First-principles data

| Compound | Case | Theory | Remark | Result |
|---|---|---|---|---|
| amorphous InGaO_x (In/Ga = 1/2) | O atom (neighbours Ga at 1.89 Å (which has 5 O), In at 2.11 Å (5 O), In at 2.14 Å (5 O), In at 2.36 Å (6 O)), quenched sample no. 4, free of defects, convolved with a 1 eV broadening function, energies calibrated on the observed peak of ZnO | LAK with a full core hole on r2SCAN geometries | not checked against measurements; a learned potential made the glass | σ_peak (O K-edge absorption, 1st of 3 peaks) 0.88 Mb; maximum cross-section σ_max of O K-edge absorption peak 2 of 3 0.80 Mb; O K-edge NEXAFS cross section at the 3rd of 3 maxima 0.41 Mb |
| amorphous Ga-Zn oxide (Ga:Zn = 1:5) | O atom (of a hydroxyl; neighbours Ga at 1.89 Å (which has 4 O), Zn at 1.96 Å (4 O); H at 0.988 Å; 0.99 Å from the defect) at interstitial H (charge +1; as a hydroxyl; nearest metals Ga at 2.3 Å, Zn at 2.6 Å, Ga at 2.7 Å, Zn at 2.9 Å and Zn at 3.1 Å), 1 eV broadening, energy scale calibrated to ZnO's measured peak | LAK with a full core hole on r2SCAN geometries | not checked against measurements; a learned potential made the glass | oxygen K-shell absorption cross-section σ at the spectrum's only peak 1.65 Mb |
| amorphous InZnO_x (In/Zn = 5/1) | O atom (neighbours In at 2.08 Å (which has 5 O), In at 2.12 Å (5 O), In at 2.15 Å (6 O); 3.88 Å from the defect) at an O vacancy (charge 0; the missing O was bonded to 3 In; nearest metals In at 1.6 Å, In at 1.7 Å, In at 2.0 Å and In at 3.8 Å), smeared by 1 eV, energy axis anchored to the peak position measured for ZnO | LAK with a full core hole on r2SCAN geometries | not checked against measurements; a learned potential made the glass | σ_peak (O K-edge absorption, 1st of 4 peaks) 0.58 Mb; maximum cross-section σ_max of O K-edge absorption peak 2 of 4 0.80 Mb; O K-edge NEXAFS cross section at the 3rd of 4 maxima 0.73 Mb; O K-edge absorption cross section at the 4th of 4 peaks 0.45 Mb |
| amorphous InGaZnO_x (In/Ga/Zn molar ratio 4/1/1) | O atom (neighbours Ga at 1.90 Å (which has 5 O), Zn at 2.05 Å (4 O), Zn at 2.06 Å (4 O), In at 2.16 Å (7 O)), quenched sample no. 6, free of defects, convolved with a 1 eV broadening function, energies calibrated on the observed peak of ZnO | r2SCAN with a full core hole | not checked against measurements; a learned potential made the glass | σ_peak (O K-edge absorption, 1st of 5 peaks) 1.05 Mb; maximum cross-section σ_max of O K-edge absorption peak 2 of 5 0.94 Mb; O K-edge NEXAFS cross section at the 3rd of 5 maxima 0.74 Mb; O K-edge absorption cross section at the 4th of 5 peaks 0.58 Mb; O K-edge absorption cross section at the 5th of 5 peaks 0.42 Mb |
| amorphous GaZnO_x (Ga/Zn = 1/1) | O atom (of a hydroxyl; neighbours Zn at 1.94 Å (which has 4 O), Zn at 2.08 Å (4 O), Zn at 2.20 Å (4 O); H at 0.968 Å; 0.97 Å from the defect) at interstitial H (charge +1; as a hydroxyl; nearest metals Zn at 2.3 Å, Zn at 2.4 Å, Zn at 2.4 Å, Zn at 2.6 Å and Ga at 3.6 Å), smeared by 1 eV, energy axis anchored to the peak position measured for ZnO | r2SCAN with a full core hole | not checked against measurements; a learned potential made the glass | σ_peak (O K-edge absorption, 1st of 2 peaks) 1.44 Mb; maximum cross-section σ_max of O K-edge absorption peak 2 of 2 0.56 Mb |
| amorphous In-Zn oxide (In:Zn = 1:2) | O atom (neighbours Zn at 2.00 Å (which has 4 O), In at 2.13 Å (5 O), In at 2.19 Å (6 O), In at 2.20 Å (5 O)), defect-free, quenched sample 4, 1 eV broadening, energy scale calibrated to ZnO's measured peak | r2SCAN with half a core hole | not checked against measurements; a learned potential made the glass | σ_peak (O K-edge absorption, 1st of 3 peaks) 1.17 Mb; maximum cross-section σ_max of O K-edge absorption peak 2 of 3 0.79 Mb; O K-edge NEXAFS cross section at the 3rd of 3 maxima 0.81 Mb |
| amorphous InGaZnO4 with a low mass density of 4.75 g cm⁻³ | O atom (neighbours Zn at 1.91 Å (which has 4 O), In at 2.07 Å (4 O), In at 2.20 Å (5 O); 2.87 Å from the defect) at an O vacancy (charge 0; the missing O was bonded to 3 In; nearest metals In at 1.8 Å, In at 1.9 Å, In at 2.3 Å, Ga at 3.2 Å and Zn at 3.6 Å), smeared by 1 eV, energy axis anchored to the peak position measured for ZnO | r2SCAN with a full core hole | not checked against measurements; a learned potential made the glass | σ_peak (O K-edge absorption, 1st of 4 peaks) 0.57 Mb; maximum cross-section σ_max of O K-edge absorption peak 2 of 4 0.78 Mb; O K-edge NEXAFS cross section at the 3rd of 4 maxima 0.62 Mb; O K-edge absorption cross section at the 4th of 4 peaks 0.44 Mb |
| amorphous InZnO_x (In/Zn = 1/5) | O atom (neighbours Zn at 1.97 Å (which has 4 O), Zn at 2.01 Å (4 O), In at 2.11 Å (5 O), In at 2.22 Å (5 O)), quenched sample no. 3, free of defects, convolved with a 1 eV broadening function, energies calibrated on the observed peak of ZnO | r2SCAN with half a core hole | not checked against measurements; a learned potential made the glass | σ_peak (O K-edge absorption, 1st of 3 peaks) 0.88 Mb; maximum cross-section σ_max of O K-edge absorption peak 2 of 3 1.02 Mb; O K-edge NEXAFS cross section at the 3rd of 3 maxima 0.56 Mb |
| amorphous In2O3 | O atom (neighbours In at 2.05 Å (which has 6 O), In at 2.13 Å (6 O), In at 2.14 Å (6 O)), defect-free, quenched sample 6, 1 eV broadening, energy scale calibrated to ZnO's measured peak | LAK with a full core hole on r2SCAN geometries | not checked against measurements; a learned potential made the glass | σ_peak (O K-edge absorption, 1st of 3 peaks) 0.81 Mb; maximum cross-section σ_max of O K-edge absorption peak 2 of 3 0.90 Mb; O K-edge NEXAFS cross section at the 3rd of 3 maxima 0.70 Mb |
| amorphous In-Ga-Zn oxide (In:Ga:Zn = 1:2:1) | O atom (neighbours Ga at 1.83 Å (which has 4 O), Ga at 1.95 Å (6 O), Zn at 1.98 Å (5 O)), defect-free, quenched sample 8, 1 eV broadening, energy scale calibrated to ZnO's measured peak | LAK with a full core hole on r2SCAN geometries | not checked against measurements; a learned potential made the glass | σ_peak (O K-edge absorption, 1st of 3 peaks) 1.10 Mb; maximum cross-section σ_max of O K-edge absorption peak 2 of 3 0.74 Mb; O K-edge NEXAFS cross section at the 3rd of 3 maxima 0.40 Mb |
| Ga2O3 in the amorphous state | mean spectrum of 8 random O atoms, quenched sample no. 8, free of defects, convolved with a 1 eV broadening function, energies calibrated on the observed peak of ZnO | r2SCAN with half a core hole | not checked against measurements; a learned potential made the glass | σ_peak (O K-edge absorption, 1st of 2 peaks) 1.07 Mb; maximum cross-section σ_max of O K-edge absorption peak 2 of 2 0.96 Mb |
| amorphous GaZnO_x (Ga/Zn = 1/2) | O atom (neighbours Ga at 1.89 Å (which has 4 O), Ga at 1.90 Å (5 O), Zn at 2.01 Å (4 O), Zn at 2.45 Å (5 O)), quenched sample no. 1, free of defects, convolved with a 1 eV broadening function, energies calibrated on the observed peak of ZnO | r2SCAN with a full core hole | not checked against measurements; a learned potential made the glass | σ_peak (O K-edge absorption, 1st of 4 peaks) 1.09 Mb; maximum cross-section σ_max of O K-edge absorption peak 2 of 4 0.87 Mb; O K-edge NEXAFS cross section at the 3rd of 4 maxima 0.78 Mb; O K-edge absorption cross section at the 4th of 4 peaks 0.31 Mb |
| amorphous InGaZnO_x (In/Ga/Zn molar ratio 2/3/1) | O atom (neighbours Ga at 1.85 Å (which has 4 O), Ga at 1.86 Å (4 O), Zn at 2.01 Å (4 O)), quenched sample no. 5, free of defects, convolved with a 1 eV broadening function, energies calibrated on the observed peak of ZnO | r2SCAN with half a core hole | not checked against measurements; a learned potential made the glass | σ_peak (O K-edge absorption, 1st of 3 peaks) 1.03 Mb; maximum cross-section σ_max of O K-edge absorption peak 2 of 3 1.18 Mb; O K-edge NEXAFS cross section at the 3rd of 3 maxima 0.42 Mb |
| amorphous InZnO_x (In/Zn = 1/1) | O atom (neighbours Zn at 1.87 Å (which has 3 O), Zn at 1.94 Å (4 O), Zn at 2.03 Å (4 O), Zn at 2.14 Å (4 O); 2.28 Å from the defect) at an O vacancy (charge +2; the missing O was bonded to 1 In and 2 Zn; nearest metals Zn at 2.1 Å, Zn at 2.1 Å, In at 2.5 Å, In at 3.4 Å and Zn at 3.5 Å), smeared by 1 eV, energy axis anchored to the peak position measured for ZnO | r2SCAN with half a core hole | not checked against measurements; a learned potential made the glass | σ_peak (O K-edge absorption, 1st of 3 peaks) 1.26 Mb; maximum cross-section σ_max of O K-edge absorption peak 2 of 3 0.58 Mb; O K-edge NEXAFS cross section at the 3rd of 3 maxima 0.55 Mb |
| amorphous InGaO_x (In/Ga = 1/1) | O atom (neighbours Ga at 1.79 Å (which has 4 O), In at 2.11 Å (5 O), In at 2.12 Å (6 O)), quenched sample no. 5, free of defects, convolved with a 1 eV broadening function, energies calibrated on the observed peak of ZnO | LAK with a full core hole on r2SCAN geometries | not checked against measurements; a learned potential made the glass | σ_peak (O K-edge absorption, 1st of 4 peaks) 1.04 Mb; maximum cross-section σ_max of O K-edge absorption peak 2 of 4 0.68 Mb; O K-edge NEXAFS cross section at the 3rd of 4 maxima 0.66 Mb; O K-edge absorption cross section at the 4th of 4 peaks 0.53 Mb |
| amorphous In-Ga oxide (In:Ga = 2:1) | O atom (neighbours In at 2.00 Å (which has 5 O), In at 2.04 Å (6 O), In at 2.19 Å (6 O)), defect-free, quenched sample 8, 1 eV broadening, energy scale calibrated to ZnO's measured peak | r2SCAN with a full core hole | not checked against measurements; a learned potential made the glass | σ_peak (O K-edge absorption, 1st of 4 peaks) 1.16 Mb; maximum cross-section σ_max of O K-edge absorption peak 2 of 4 0.73 Mb; O K-edge NEXAFS cross section at the 3rd of 4 maxima 0.66 Mb; O K-edge absorption cross section at the 4th of 4 peaks 0.46 Mb |
| amorphous InGaO_x (In/Ga = 1/5) | O atom (neighbours Ga at 1.84 Å (which has 4 O), Ga at 1.85 Å (5 O), Ga at 1.95 Å (5 O)), quenched sample no. 2, free of defects, convolved with a 1 eV broadening function, energies calibrated on the observed peak of ZnO | r2SCAN with half a core hole | not checked against measurements; a learned potential made the glass | σ_peak (O K-edge absorption, 1st of 2 peaks) 1.20 Mb; maximum cross-section σ_max of O K-edge absorption peak 2 of 2 1.07 Mb |
| amorphous InGaZnO_x (In/Ga/Zn molar ratio 1/1/2) | O atom (neighbours Zn at 1.87 Å (which has 4 O), Zn at 1.90 Å (4 O), In at 2.09 Å (5 O)), quenched sample no. 8, free of defects, convolved with a 1 eV broadening function, energies calibrated on the observed peak of ZnO | r2SCAN with half a core hole | not checked against measurements; a learned potential made the glass | σ_peak (O K-edge absorption, 1st of 4 peaks) 0.87 Mb; maximum cross-section σ_max of O K-edge absorption peak 2 of 4 1.12 Mb; O K-edge NEXAFS cross section at the 3rd of 4 maxima 0.53 Mb; O K-edge absorption cross section at the 4th of 4 peaks 0.42 Mb |
| amorphous In-Ga-Zn oxide (In:Ga:Zn = 1:3:6) | O atom (neighbours Zn at 1.90 Å (which has 3 O), Zn at 1.97 Å (4 O), Zn at 2.02 Å (4 O), Zn at 2.05 Å (4 O); 2.74 Å from the defect) at an O vacancy (charge +2; the missing O was bonded to 1 Ga and 3 Zn; nearest metals Zn at 2.3 Å, Zn at 2.5 Å, Zn at 2.6 Å, Ga at 2.8 Å and Zn at 3.2 Å), 1 eV broadening, energy scale calibrated to ZnO's measured peak | r2SCAN with a full core hole | not checked against measurements; a learned potential made the glass; includes a lasting rearrangement of the glass | σ_peak (O K-edge absorption, 1st of 2 peaks) 1.06 Mb; maximum cross-section σ_max of O K-edge absorption peak 2 of 2 0.96 Mb |
| amorphous In-Ga-Zn oxide (In:Ga:Zn = 1:4:1) | O atom (neighbours Ga at 1.91 Å (which has 5 O), Zn at 2.12 Å (4 O), In at 2.12 Å (5 O), In at 2.37 Å (6 O); 2.41 Å from the defect) at an O vacancy (charge +2; the missing O was bonded to 2 Ga and 1 Zn; nearest metals Ga at 1.9 Å, Zn at 2.1 Å, Ga at 2.6 Å, Ga at 3.4 Å and Ga at 3.4 Å), 1 eV broadening, energy scale calibrated to ZnO's measured peak | r2SCAN with a full core hole | not checked against measurements; a learned potential made the glass; includes a lasting rearrangement of the glass | σ_peak (O K-edge absorption, 1st of 3 peaks) 1.03 Mb; maximum cross-section σ_max of O K-edge absorption peak 2 of 3 0.78 Mb; O K-edge NEXAFS cross section at the 3rd of 3 maxima 0.36 Mb |
| amorphous InGaO_x (In/Ga = 3/1) | O atom (neighbours Ga at 1.83 Å (which has 5 O), Ga at 1.99 Å (6 O), In at 2.14 Å (5 O), In at 2.36 Å (5 O); 2.85 Å from the defect) at an O vacancy (charge 0; the missing O was bonded to 4 In; nearest metals In at 1.7 Å, In at 2.3 Å, In at 2.6 Å, In at 2.7 Å and Ga at 2.9 Å), smeared by 1 eV, energy axis anchored to the peak position measured for ZnO | r2SCAN with a full core hole | not checked against measurements; a learned potential made the glass; it may ionize in a larger cell | σ_peak (O K-edge absorption, 1st of 3 peaks) 1.04 Mb; maximum cross-section σ_max of O K-edge absorption peak 2 of 3 0.89 Mb; O K-edge NEXAFS cross section at the 3rd of 3 maxima 0.63 Mb |
| amorphous InGaZnO_x (In/Ga/Zn molar ratio 2/1/1) | O atom (neighbours Ga at 1.91 Å (which has 4 O), Zn at 1.96 Å (4 O), In at 2.24 Å (6 O), In at 2.33 Å (6 O); 2.3 Å from the defect) at an O vacancy (charge +2; the missing O was bonded to 1 In and 2 Ga; nearest metals In at 2.0 Å, Ga at 2.6 Å, Ga at 2.7 Å, Zn at 3.1 Å and Zn at 3.3 Å), smeared by 1 eV, energy axis anchored to the peak position measured for ZnO | r2SCAN with half a core hole | not checked against measurements; a learned potential made the glass | σ_peak (O K-edge absorption, 1st of 5 peaks) 0.91 Mb; maximum cross-section σ_max of O K-edge absorption peak 2 of 5 0.82 Mb; O K-edge NEXAFS cross section at the 3rd of 5 maxima 0.88 Mb; O K-edge absorption cross section at the 4th of 5 peaks 0.78 Mb; O K-edge absorption cross section at the 5th of 5 peaks 0.49 Mb |
| amorphous InGaZnO_x (In/Ga/Zn molar ratio 3/1/1) | mean spectrum of 8 random O atoms, quenched sample no. 7, free of defects, convolved with a 1 eV broadening function, energies calibrated on the observed peak of ZnO | r2SCAN with a full core hole | not checked against measurements; a learned potential made the glass | oxygen K-shell absorption cross-section σ at the spectrum's only peak 0.98 Mb |
| amorphous InGaZnO_x (In/Ga/Zn molar ratio 1/3/2) | O atom (neighbours Ga at 1.86 Å (which has 4 O), Ga at 1.92 Å (5 O), In at 2.13 Å (5 O)), quenched sample no. 7, free of defects, convolved with a 1 eV broadening function, energies calibrated on the observed peak of ZnO | r2SCAN with half a core hole | not checked against measurements; a learned potential made the glass | oxygen K-shell absorption cross-section σ at the spectrum's only peak 1.95 Mb |